Simulation summary

Formula; Symmetry; Functional; Result
tetragonal AgCuHf4; P4/mmm; r2SCAN meta-GGA; "Hf 5d contribution to N(E_F) in states per eV per Hf atom 0.42; Cu 3d contribution to N(E_F) in states per eV per Cu atom 0.062; Ag 4d contribution to N(E_F) in states per eV per Ag atom 0.033"
orthorhombic La3AsTe2; Immm; r²SCAN+rVV10; "La 5d contribution to N(E_F) in states per eV per La atom 0.72; La 4f contribution to N(E_F) in states per eV per La atom 0.14; As 4s contribution to N(E_F) in states per eV per As atom 0.002; As 4p contribution to N(E_F) in states per eV per As atom 0.064; Te 5s contribution to N(E_F) in states per eV per Te atom 0.003; Te 5p contribution to N(E_F) in states per eV per Te atom 0.062"
hexagonal InCu5; P-62m; r2SCAN meta-GGA; "Cu 3d contribution to N(E_F) in states per eV per Cu atom 0.088; In 5s contribution to N(E_F) in states per eV per In atom 0.083; In 5p contribution to N(E_F) in states per eV per In atom 0.45"
hexagonal Zn5Zr; P6/mmm; r2SCAN meta-GGA; "Zr 4d contribution to N(E_F) in states per eV per Zr atom 1.42; Zn 3d contribution to N(E_F) in states per eV per Zn atom 0.009"
hexagonal CuNiNb; P6/mmm; r2SCAN meta-GGA; "Nb 4d contribution to N(E_F) in states per eV per Nb atom 1.13; Ni 3d contribution to N(E_F) in states per eV per Ni atom 0.69; Cu 3d contribution to N(E_F) in states per eV per Cu atom 0.15"
tetragonal InAg2Sr3; P4/mmm; r2SCAN meta-GGA; "Sr 4d contribution to N(E_F) in states per eV per Sr atom 0.69; Ag 4d contribution to N(E_F) in states per eV per Ag atom 0.023; In 5s contribution to N(E_F) in states per eV per In atom 0.039; In 5p contribution to N(E_F) in states per eV per In atom 0.69"
orthorhombic Ir2Rh2Ni; Immm; r2SCAN meta-GGA; "Ni 3d contribution to N(E_F) in states per eV per Ni atom 1.11; Rh 4d contribution to N(E_F) in states per eV per Rh atom 1.05; Ir 5d contribution to N(E_F) in states per eV per Ir atom 1.14"
Ti2Rh3In2; R-3m; r2SCAN meta-GGA; "Ti 3d contribution to N(E_F) in states per eV per Ti atom 0.50; Rh 4d contribution to N(E_F) in states per eV per Rh atom 0.20; In 5s contribution to N(E_F) in states per eV per In atom 0.041; In 5p contribution to N(E_F) in states per eV per In atom 0.24"
tetragonal Ga8ZnAg5; I-4; r2SCAN meta-GGA; "Ag 4d contribution to N(E_F) in states per eV per Ag atom 0.062; Zn 3d contribution to N(E_F) in states per eV per Zn atom 0.015; Ga 4s contribution to N(E_F) in states per eV per Ga atom 0.11; Ga 4p contribution to N(E_F) in states per eV per Ga atom 0.38"
Cu8Ge2Si; Immm; r2SCAN meta-GGA; "Cu 3d contribution to N(E_F) in states per eV per Cu atom 0.084; Ge 4s contribution to N(E_F) in states per eV per Ge atom 0.062; Ge 4p contribution to N(E_F) in states per eV per Ge atom 0.35; Si 3p contribution to N(E_F) in states per eV per Si atom 0.30"
Sc3CoPd; Fmmm; r2SCAN meta-GGA; "Sc 3d contribution to N(E_F) in states per eV per Sc atom 0.50; Co 3d contribution to N(E_F) in states per eV per Co atom 0.18; Pd 4d contribution to N(E_F) in states per eV per Pd atom 0.090"
L21 InAu2Y; -; r2SCAN meta-GGA; "Y 4d contribution to N(E_F) in states per eV per Y atom 0.68; Au 5d contribution to N(E_F) in states per eV per Au atom 0.083; In 5s contribution to N(E_F) in states per eV per In atom 0.035; In 5p contribution to N(E_F) in states per eV per In atom 0.47"
monoclinic ordered Hf2NiSb0.5As0.5; Pm; r2SCAN meta-GGA; "Hf 5d contribution to N(E_F) in states per eV per Hf atom 0.84; Ni 3d contribution to N(E_F) in states per eV per Ni atom 0.62; Sb 5s contribution to N(E_F) in states per eV per Sb atom 0.011; Sb 5p contribution to N(E_F) in states per eV per Sb atom 0.11; As 4s contribution to N(E_F) in states per eV per As atom 0.008; As 4p contribution to N(E_F) in states per eV per As atom 0.076"
orthorhombic SnAu3Mg2La3; Amm2; r2SCAN meta-GGA; "La 5d contribution to N(E_F) in states per eV per La atom 0.87; La 4f contribution to N(E_F) in states per eV per La atom 0.097; Au 5d contribution to N(E_F) in states per eV per Au atom 0.048; Sn 5s contribution to N(E_F) in states per eV per Sn atom 0.019; Sn 5p contribution to N(E_F) in states per eV per Sn atom 0.28"
LiCu6Al6; Immm; r2SCAN meta-GGA; "Cu 3d contribution to N(E_F) in states per eV per Cu atom 0.11; Al 3p contribution to N(E_F) in states per eV per Al atom 0.40"
orthorhombic Pd4ZrSb; Cmmm; r2SCAN meta-GGA; "Zr 4d contribution to N(E_F) in states per eV per Zr atom 0.76; Pd 4d contribution to N(E_F) in states per eV per Pd atom 0.16; Sb 5s contribution to N(E_F) in states per eV per Sb atom 0.054; Sb 5p contribution to N(E_F) in states per eV per Sb atom 0.29"
rhombohedral Pt2PdNi; R-3m; r2SCAN meta-GGA; "Ni 3d contribution to N(E_F) in states per eV per Ni atom 0.31; Pd 4d contribution to N(E_F) in states per eV per Pd atom 0.63; Pt 5d contribution to N(E_F) in states per eV per Pt atom 0.55"
tetragonal ZrSc14Y; P4/mmm; r2SCAN meta-GGA; "Y 4d contribution to N(E_F) in states per eV per Y atom 0.57; Sc 3d contribution to N(E_F) in states per eV per Sc atom 0.85; Zr 4d contribution to N(E_F) in states per eV per Zr atom 0.72"
orthorhombic Ga2Zn5; Ibam; r2SCAN meta-GGA; "Zn 3d contribution to N(E_F) in states per eV per Zn atom 0.008; Ga 4s contribution to N(E_F) in states per eV per Ga atom 0.097; Ga 4p contribution to N(E_F) in states per eV per Ga atom 0.33"
monoclinic V3CS3; P2_1/m; r2SCAN meta-GGA; "V 3d contribution to N(E_F) in states per eV per V atom 0.47; C 2p contribution to N(E_F) in states per eV per C atom 0.021; S 3p contribution to N(E_F) in states per eV per S atom 0.071"
monoclinic Au2Pd5La4; P2/m; r2SCAN meta-GGA; "La 5d contribution to N(E_F) in states per eV per La atom 0.56; La 4f contribution to N(E_F) in states per eV per La atom 0.053; Pd 4d contribution to N(E_F) in states per eV per Pd atom 0.10; Au 5d contribution to N(E_F) in states per eV per Au atom 0.048"
Ni3S2; R32; r2SCAN meta-GGA; "Ni 3d contribution to N(E_F) in states per eV per Ni atom 0.48; S 3p contribution to N(E_F) in states per eV per S atom 0.21"
rhombohedral SnFe3Mg2; R-3m; r2SCAN meta-GGA; "Fe 3d contribution to N(E_F) in states per eV per Fe atom 0.88; Sn 5s contribution to N(E_F) in states per eV per Sn atom 0.043; Sn 5p contribution to N(E_F) in states per eV per Sn atom 0.18"
cubic Ga3Zr; Pm-3m; r2SCAN meta-GGA; "Zr 4d contribution to N(E_F) in states per eV per Zr atom 0.50; Ga 4s contribution to N(E_F) in states per eV per Ga atom 0.10; Ga 4p contribution to N(E_F) in states per eV per Ga atom 0.19"
tetragonal Ir5Hf3B2; P4/mbm; r2SCAN meta-GGA; "Hf 5d contribution to N(E_F) in states per eV per Hf atom 0.23; Ir 5d contribution to N(E_F) in states per eV per Ir atom 0.21; B 2p contribution to N(E_F) in states per eV per B atom 0.14"
monoclinic La6SbP2S3; C2/m; r²SCAN+rVV10; "La 5d contribution to N(E_F) in states per eV per La atom 0.54; La 4f contribution to N(E_F) in states per eV per La atom 0.095; Sb 5s contribution to N(E_F) in states per eV per Sb atom 0.001; Sb 5p contribution to N(E_F) in states per eV per Sb atom 0.11; P 3p contribution to N(E_F) in states per eV per P atom 0.061; S 3p contribution to N(E_F) in states per eV per S atom 0.051"
tetragonal Ni2HfLa; P4/mmm; r2SCAN meta-GGA; "La 5d contribution to N(E_F) in states per eV per La atom 0.98; La 4f contribution to N(E_F) in states per eV per La atom 0.13; Hf 5d contribution to N(E_F) in states per eV per Hf atom 0.72; Ni 3d contribution to N(E_F) in states per eV per Ni atom 0.43"
LaCu2Sb2; Cmcm; r2SCAN meta-GGA; "La 5d contribution to N(E_F) in states per eV per La atom 0.36; La 4f contribution to N(E_F) in states per eV per La atom 0.057; Cu 3d contribution to N(E_F) in states per eV per Cu atom 0.063; Sb 5s contribution to N(E_F) in states per eV per Sb atom 0.024; Sb 5p contribution to N(E_F) in states per eV per Sb atom 0.21"
orthorhombic AuIrMg4La2; Amm2; r2SCAN meta-GGA; "La 5d contribution to N(E_F) in states per eV per La atom 0.96; La 4f contribution to N(E_F) in states per eV per La atom 0.11; Ir 5d contribution to N(E_F) in states per eV per Ir atom 0.32; Au 5d contribution to N(E_F) in states per eV per Au atom 0.041"
Pd8In2As; Immm; r2SCAN meta-GGA; "Pd 4d contribution to N(E_F) in states per eV per Pd atom 0.30; In 5s contribution to N(E_F) in states per eV per In atom 0.076; In 5p contribution to N(E_F) in states per eV per In atom 0.40; As 4s contribution to N(E_F) in states per eV per As atom 0.051; As 4p contribution to N(E_F) in states per eV per As atom 0.54"
orthorhombic Bi4CuNi2; Cmcm; r²SCAN+rVV10; "Ni 3d contribution to N(E_F) in states per eV per Ni atom 0.39; Cu 3d contribution to N(E_F) in states per eV per Cu atom 0.086; Bi 6s contribution to N(E_F) in states per eV per Bi atom 0.025; Bi 6p contribution to N(E_F) in states per eV per Bi atom 0.35"
orthorhombic Al5PtV6; Immm; r2SCAN meta-GGA; "V 3d contribution to N(E_F) in states per eV per V atom 0.51; Pt 5d contribution to N(E_F) in states per eV per Pt atom 0.14; Al 3p contribution to N(E_F) in states per eV per Al atom 0.11"